Computed values

Crystal & Symmetry & Functional & Remark & Result & experimental value \\
\hline
rhombohedral Ba3SeF3 & R-3 & r2SCAN+rVV10 & - & electron population outside the atomic regions per formula unit 0.35 & - \\
orthorhombic intermetallic BaMg2Ir & Cmcm & r2SCAN & metallic, and in good metals electrons carry most of the heat & ratio of bulk modulus to shear modulus 1.80; speed of sound (longitudinal) 3.44 km/s; S-wave velocity V_S 1.94 km/s; average acoustic velocity 2.16 km/s; Debye temperature 217 K; minimum lattice contribution to the thermal conductivity 0.46 W/mK & - \\
CrTiVO6 & P42nm & r2SCAN+U & - & ⟨μ_spin(Cr)⟩ including induced moments 3 μB & - \\
tetragonal intermetallic Hf2CoRh & P4/mmm & r2SCAN & - & mean atomic volume 16.7 Å^3/atom & - \\
orthorhombic strontium gallium aluminum sulfide (Sr2GaAlS5) & Cmc2_1 & r2SCAN & - & E_f -1.66 eV per atom & - \\
trigonal lead magnesium chloride (PbMg2Cl6) & P-31m & r2SCAN+rVV10 & - & calculated SOC-corrected minimum direct gap 3.66 eV & - \\
MgZrRh4Zn2 & P4/mmm & r2SCAN & - & magnitude of the Zr quadrupole coupling constant 0.189 MHz; maximum zirconium nuclear quadrupole resonance (NQR) frequency 0.057 MHz; zz component of the Rh electric-field-gradient tensor in its principal axis system -2.55 ×10²¹ V/m²; electric field gradient asymmetry η at the rhodium nucleus 0.67 & - \\
tetragonal holmium cobalt silicide (HoCo2Si2) & I4/mmm & r2SCAN & - & real relative permittivity (n² − k²) at 633 nm -3.0; Im(ε) at 633 nm 15 & - \\
Li3PaTi4O12 & Im-3 & r2SCAN & - & calculated band gap 1.99 eV & - \\
NbMn & Pm-3m & r2SCAN & - & ε_2^inter(3 eV) 30; ε_2^inter(5 eV) 19 & - \\
rhombohedral intermetallic Mg6ZnIn12 & R-3 & r2SCAN & - & zinc 3d density of states at the Fermi energy per eV per zinc atom 0.010; indium 5s density of states at the Fermi energy per eV per indium atom 0.13; indium 5p density of states at the Fermi energy per eV per indium atom 0.41 & - \\
tetragonal niobium boride (Nb2B) & I4/mcm & r2SCAN & - & resistivity–mean free path product along the worst axis 14.9 ×10⁻¹⁶ Ω m² & - \\
tetragonal intermetallic Ca6MgZn & I4/mmm & r2SCAN & - & volume-normalized absorption cross section of a small nanosphere in water (400–700 nm) 57 μm²/μm³; volume-normalized absorption cross section of a small nanosphere in water (700–1350 nm) 4.8 μm²/μm³ & - \\
AgNiF3 & R-3 & r2SCAN+U & - & mean net atomic charge of Ag from Bader analysis 0.78 e; mean net atomic charge of Ni from Bader analysis 1.48 e; mean net atomic charge of F from Bader analysis -0.76 e & - \\
moganite (silica) & - & r2SCAN & - & r2SCAN band gap before spin-orbit correction 6.59 eV & SiO2 (phase not stated): band gap = 9.0 eV (indirect) \\
tetragonal ThP2S6 & P4_2/m & r2SCAN+rVV10 shifted to the HSE06 gap & - & refractive index extrapolated to infinite wavelength 2.30; high-frequency dielectric constant ε_∞ 5.28; index of refraction n for 589 nm light 2.41; Δn(λ → ∞) 0.155; 589 nm birefringence 0.174; ν_d 16 & - \\
orthorhombic YMn2CP & Cmcm & r2SCAN & - & occupied P 3p band center relative to the Fermi level -4.76 eV & - \\
tetragonal Cd2AsBr & I-42d & r2SCAN+rVV10 & - & zz component of the Cd electric-field-gradient tensor in its principal axis system -22.7 ×10²¹ V/m²; electric field gradient asymmetry η at the cadmium nucleus 0.30; zz component of the As electric-field-gradient tensor in its principal axis system 0.79 ×10²¹ V/m²; electric field gradient asymmetry η at the arsenic nucleus 0.00; magnitude of the As quadrupole coupling constant 5.94 MHz; maximum arsenic nuclear quadrupole resonance (NQR) frequency 2.97 MHz & - \\
rhombohedral copper magnesium iron oxide (Cu3MgFe2O8) & R-3m & r2SCAN+U & - & volume-normalized absorption cross section of a small nanosphere in water (400–700 nm) 13 μm²/μm³; volume-normalized absorption cross section of a small nanosphere in water (700–1350 nm) 5.7 μm²/μm³ & - \\
cubic nickel iron chromium sulfide (NiFeCr4S8) & F-43m & r2SCAN & - & Ni magnetic moment -1.08 μB; Fe magnetic moment -3.43 μB; Cr magnetic moment 2.71 μB & - \\
monoclinic intermetallic Sc2Hf3Fe2 & C2/m & r2SCAN & - & E_f 0.00 eV per atom & - \\
monoclinic intermetallic Ni3Cu4Zn2 & C2/m & r2SCAN & - & B_0 172 GPa & - \\
tetragonal silver copper chloride (Ag5CuCl8) & I-4 & r2SCAN+U+rVV10 & - & silver 4d density of states at the Fermi energy per eV per silver atom 0.60; copper 3d density of states at the Fermi energy per eV per copper atom 0.32; chlorine 3p density of states at the Fermi energy per eV per chlorine atom 0.46 & - \\
cubic intermetallic Sr3Pd4Ga4 & I-43m & r2SCAN & - & ε_2^inter(0.5 eV) 81; ε_2^inter(0.75 eV) 85; ε_2^inter(1 eV) 46; ε_2^inter(1.25 eV) 26; ε_2^inter(1.5 eV) 21; ε_2^inter(2 eV) 7.1 & - \\